{"compound": "Cs(NH3)2NH2", "space_group": "C222_1", "method": "r²SCAN+rVV10", "mean atoms-in-molecules (AIM) charge on Cs [e]": 0.85, "mean atoms-in-molecules (AIM) charge on N [e]": -1.24, "mean atoms-in-molecules (AIM) charge on H [e]": 0.36}
{"compound": "chalcopyrite NaPN2", "method": "DFT-r2SCAN", "mean atoms-in-molecules (AIM) charge on Na [e]": 0.85, "mean atoms-in-molecules (AIM) charge on P [e]": 3.61, "mean atoms-in-molecules (AIM) charge on N [e]": -2.23}
{"compound": "ScRuIrIn", "space_group": "Pmmm", "method": "DFT-r2SCAN", "mean atoms-in-molecules (AIM) charge on Sc [e]": 1.60, "mean atoms-in-molecules (AIM) charge on Ru [e]": -0.83, "mean atoms-in-molecules (AIM) charge on Ir [e]": -1.32, "mean atoms-in-molecules (AIM) charge on In [e]": 0.55}
{"compound": "Y2ZnAl3", "space_group": "Fmmm", "method": "DFT-r2SCAN", "mean atoms-in-molecules (AIM) charge on Y [e]": 1.49, "mean atoms-in-molecules (AIM) charge on Zn [e]": -1.42, "mean atoms-in-molecules (AIM) charge on Al [e]": -0.52}
{"compound": "TbCu4Al8", "space_group": "I4/mmm", "method": "DFT-r2SCAN", "mean atoms-in-molecules (AIM) charge on Tb [e]": 1.33, "mean atoms-in-molecules (AIM) charge on Cu [e]": -1.48, "mean atoms-in-molecules (AIM) charge on Al [e]": 0.57}
{"compound": "Ir6ZnGa5", "space_group": "Cmmm", "method": "DFT-r2SCAN", "mean atoms-in-molecules (AIM) charge on Ir [e]": -0.86, "mean atoms-in-molecules (AIM) charge on Zn [e]": 0.67, "mean atoms-in-molecules (AIM) charge on Ga [e]": 0.90}
{"compound": "Ti3V3Pt2", "space_group": "R32", "method": "DFT-r2SCAN", "mean atoms-in-molecules (AIM) charge on Ti [e]": 1.16, "mean atoms-in-molecules (AIM) charge on V [e]": 0.53, "mean atoms-in-molecules (AIM) charge on Pt [e]": -2.53}
{"compound": "LaCo2Ga2", "space_group": "I4/mmm", "method": "DFT-r2SCAN", "mean atoms-in-molecules (AIM) charge on La [e]": 1.50, "mean atoms-in-molecules (AIM) charge on Co [e]": -0.39, "mean atoms-in-molecules (AIM) charge on Ga [e]": -0.37}
{"compound": "Mg2PtIn", "space_group": "P6_3/mmc", "method": "DFT-r2SCAN", "mean atoms-in-molecules (AIM) charge on Mg [e]": 1.53, "mean atoms-in-molecules (AIM) charge on Pt [e]": -3.04, "mean atoms-in-molecules (AIM) charge on In [e]": -0.01}
{"compound": "Pb3Ga2Cl8", "space_group": "C2/m", "method": "r²SCAN+rVV10", "mean atoms-in-molecules (AIM) charge on Pb [e]": 1.32, "mean atoms-in-molecules (AIM) charge on Ga [e]": 0.76, "mean atoms-in-molecules (AIM) charge on Cl [e]": -0.68}
{"compound": "UReC2", "space_group": "Pnma", "method": "DFT-r2SCAN", "mean atoms-in-molecules (AIM) charge on U [e]": 1.89, "mean atoms-in-molecules (AIM) charge on Re [e]": 1.02, "mean atoms-in-molecules (AIM) charge on C [e]": -1.45}
{"compound": "ScAlIrO6", "space_group": "P-31c", "method": "DFT-r2SCAN", "mean atoms-in-molecules (AIM) charge on Sc [e]": 2.19, "mean atoms-in-molecules (AIM) charge on Al [e]": 2.59, "mean atoms-in-molecules (AIM) charge on Ir [e]": 2.28, "mean atoms-in-molecules (AIM) charge on O [e]": -1.18}
{"compound": "ordered CsMg0.5Cd0.5Bi", "space_group": "P-4m2", "method": "r²SCAN+rVV10", "mean atoms-in-molecules (AIM) charge on Cs [e]": 0.67, "mean atoms-in-molecules (AIM) charge on Mg [e]": 1.50, "mean atoms-in-molecules (AIM) charge on Cd [e]": 0.16, "mean atoms-in-molecules (AIM) charge on Bi [e]": -1.49}
{"compound": "Hf2MnCo", "space_group": "Fm-3m", "method": "DFT-r2SCAN", "mean atoms-in-molecules (AIM) charge on Hf [e]": 1.24, "mean atoms-in-molecules (AIM) charge on Mn [e]": -1.15, "mean atoms-in-molecules (AIM) charge on Co [e]": -1.32}
{"compound": "CsAcHfS4", "space_group": "P2_1/m", "method": "r²SCAN+rVV10", "mean atoms-in-molecules (AIM) charge on Cs [e]": 0.83, "mean atoms-in-molecules (AIM) charge on Ac [e]": 2.10, "mean atoms-in-molecules (AIM) charge on Hf [e]": 2.06, "mean atoms-in-molecules (AIM) charge on S [e]": -1.25}
{"compound": "C6H8N2", "space_group": "P21/c", "method": "r²SCAN+rVV10", "mean atoms-in-molecules (AIM) charge on C [e]": 0.36, "mean atoms-in-molecules (AIM) charge on H [e]": 0.05, "mean atoms-in-molecules (AIM) charge on N [e]": -1.29}